DFT results

- Co1 Fe3 Si4 in R3, rhombohedral: PBEsol+DMFT largest lasting moment of a d shell in the paramagnet 0.386 μB, largest instantaneous moment of a d shell 1.634 μB, mass enhancement of the quasiparticles 1.546
- Co3 Ni2 Pt1 W2 in Pmm2, orthorhombic, lattice parameters set to Fe2Co3PtNi2 values: PBEsol+DMFT largest lasting moment of a d shell in the paramagnet 0.114 μB, largest instantaneous moment of a d shell 1.448 μB, mass enhancement of the quasiparticles 1.199
- cubic double perovskite Ba2FeMoO6, -1.6% (110) biaxial strain: PBEsol+DMFT largest lasting moment of a d shell in the paramagnet 4.726 μB, largest instantaneous moment of a d shell 4.753 μB
- Al6 Ir1 Nb4 Rh1 in P-3m1, trigonal: PBEsol+DMFT largest lasting moment of a d shell in the paramagnet 0.134 μB, largest instantaneous moment of a d shell 1.748 μB, mass enhancement of the quasiparticles 1.089
- Ti2TaOs in P4/mmm: PBEsol+DMFT largest lasting moment of a d shell in the paramagnet 0.080 μB, largest instantaneous moment of a d shell 1.583 μB, mass enhancement of the quasiparticles 1.079
- Ta2MoSi2 in P4/mbm: PBEsol+DMFT largest lasting moment of a d shell in the paramagnet 0.130 μB, largest instantaneous moment of a d shell 1.736 μB, mass enhancement of the quasiparticles 1.066
- Cr1 Cu1 Ga2 Ir2 Zr2 in P-4m2, tetragonal: PBEsol+DMFT largest lasting moment of a d shell in the paramagnet 2.180 μB, largest instantaneous moment of a d shell 2.788 μB
- Au5 Ni4 in C2/m, monoclinic: PBEsol+DMFT largest lasting moment of a d shell in the paramagnet 0.432 μB, largest instantaneous moment of a d shell 1.014 μB, mass enhancement of the quasiparticles 2.741
- Cr2 N5 Nb2 V1 in Imm2, orthorhombic: PBEsol+DMFT largest lasting moment of a d shell in the paramagnet 2.405 μB, largest instantaneous moment of a d shell 2.752 μB
- NiTe5 in Cmmm: PBEsol+DMFT largest lasting moment of a d shell in the paramagnet 0.155 μB, largest instantaneous moment of a d shell 0.991 μB, mass enhancement of the quasiparticles 1.223
- rhombohedral MoS2, +6.75% shear, axes [11-20] and [0001]: PBEsol+DMFT largest lasting moment of a d shell in the paramagnet 0.006 μB, largest instantaneous moment of a d shell 1.719 μB
- Al1 Fe3 Pt12 in P4/mmm, tetragonal: PBEsol+DMFT (remark: not the ground state) largest lasting moment of a d shell in the paramagnet 2.885 μB, largest instantaneous moment of a d shell 3.028 μB
- Al5 Ni2 Pt1 in I4/mmm, tetragonal, lattice parameters set to Fe5PtNi2 values: PBEsol+DMFT largest lasting moment of a d shell in the paramagnet 0.029 μB, largest instantaneous moment of a d shell 0.918 μB, mass enhancement of the quasiparticles 1.043
- Ga1 Mn1 Ru2 in R-3m, rhombohedral, -0.75% (10-10) biaxial strain: PBEsol+DMFT largest lasting moment of a d shell in the paramagnet 2.817 μB, largest instantaneous moment of a d shell 3.148 μB
- Mo2IrO6 in P-3m1, at 10 GPa: PBEsol+DMFT (remark: not the ground state) largest lasting moment of a d shell in the paramagnet 1.834 μB, largest instantaneous moment of a d shell 2.170 μB
- Co1 Ir2 Y2 in Immm, orthorhombic, pressure: 15 GPa: PBEsol+DMFT largest lasting moment of a d shell in the paramagnet 0.799 μB, largest instantaneous moment of a d shell 1.589 μB, mass enhancement of the quasiparticles 1.852
- BaMoSbO6 in P312: PBEsol+DMFT largest lasting moment of a d shell in the paramagnet 0.668 μB, largest instantaneous moment of a d shell 1.621 μB
- Au1 Ni2 Sn4 in R-3m, rhombohedral, +3.6% (11-20) biaxial strain, out-of-plane dimension fixed: PBEsol+DMFT largest lasting moment of a d shell in the paramagnet 0.044 μB, largest instantaneous moment of a d shell 0.967 μB, mass enhancement of the quasiparticles 1.146
- Mg3 Mn1 O4 in Cmmm, orthorhombic: PBEsol+DMFT (remark: not the ground state) largest lasting moment of a d shell in the paramagnet 4.837 μB, largest instantaneous moment of a d shell 4.853 μB
- Se3 Te3 Ti1 Zr2 in P3m1, trigonal: PBEsol+DMFT largest lasting moment of a d shell in the paramagnet 0.071 μB, largest instantaneous moment of a d shell 1.522 μB, mass enhancement of the quasiparticles 1.074
- C4 Co1 Y3 in C2/m, monoclinic: PBEsol+DMFT largest lasting moment of a d shell in the paramagnet 0.056 μB, largest instantaneous moment of a d shell 1.384 μB, mass enhancement of the quasiparticles 1.042
- Al1 Ni1 Sn1 in F-43m, cubic: PBEsol+DMFT largest lasting moment of a d shell in the paramagnet 0.023 μB, largest instantaneous moment of a d shell 0.939 μB, mass enhancement of the quasiparticles 1.062
- Fe1 Mn1 Ti2 in P4/mmm, tetragonal, P4/mmm-type order, 33% pairs of dissimilar atoms: PBEsol+DMFT largest lasting moment of a d shell in the paramagnet 0.403 μB, largest instantaneous moment of a d shell 1.903 μB, mass enhancement of the quasiparticles 1.398
- Al1 Co1 Cu1 in I4mm, tetragonal, pressure: 8 GPa: PBEsol+DMFT largest lasting moment of a d shell in the paramagnet 0.154 μB, largest instantaneous moment of a d shell 1.349 μB, mass enhancement of the quasiparticles 1.330